DFT results

formula; space group; system; theory; work function Φ [eV]
Al2GaHf3PdRh2; #38; (010) facet, 12.4 Å thick; TASK; 3.83
Ag8Ge (silver germanide); -; (100)-oriented film, approximately 9 Å thick; MS0; 4.25